[SevenNet-0 (machine-learned potential)] InGaNSb (Pmn21, orthorhombic): formation energy from the elements = 0.0 eV atom⁻¹
[DFT (LDA)] CrI3, nanosheet: formation energy from the elements = -0.7 eV atom⁻¹
[DFT (LDA)] K3CrF6 (Fm-3m, cubic) (remark: doubtful: it includes the strain energy of another functional's geometry): formation energy from the elements = -3.0 eV atom⁻¹ [measured: K3CrF6 (phase not stated): formation enthalpy = -2977 kJ/mol]
[SevenNet-0 (machine-learned potential)] CaCH2Se3Cl (C2/m, monoclinic): formation energy from the elements = -0.5 eV atom⁻¹
[PBE+U] CoSO4F (C2/c, monoclinic): formation energy from the elements = -1.8 eV atom⁻¹
[r2SCAN+rVV10] GaAlNP (P3m1): formation energy from the elements = -0.5 eV atom⁻¹
[PET-OMAD-S (machine-learned potential)] InBiS2 (P-6m2, hexagonal): formation energy from the elements = -0.1 eV atom⁻¹
[DFT (LDA)] Cd3ZnS4 (P3m1, trigonal): formation energy from the elements = -0.7 eV atom⁻¹
[DFT-PBE] AuAl5S8 (F-43m, cubic): formation energy from the elements = -0.9 eV atom⁻¹
[WC] LiCdPtSn (F-43m, cubic): formation energy from the elements = -0.5 eV atom⁻¹
[revPBE] Pb3Si (P63mc, hexagonal) (remark: doubtful: it includes the strain energy of another functional's geometry): formation energy from the elements = 0.4 eV atom⁻¹
[DFT-PBEsol] AgLiSb2F12 (R-3m): formation energy from the elements = -2.3 eV atom⁻¹
[DFT (LDA)] In5TlBi6 (P-4m2, tetragonal): formation energy from the elements = 0.0 eV atom⁻¹
[MACE-MPA-0 (machine-learned potential)] B2 PbTe: formation energy from the elements = -0.2 eV atom⁻¹ [measured: PbTe (altaite, Fm-3m): formation enthalpy = -70.91 kJ/mol (298 K)]
[DFT (LDA)] D0a MoNi3 (remark: doubtful: it includes the strain energy of another functional's geometry): formation energy from the elements = -0.1 eV atom⁻¹
[DFT-PBE] V3Os3GeSi2 (Ima2, orthorhombic): formation energy from the elements = -0.3 eV atom⁻¹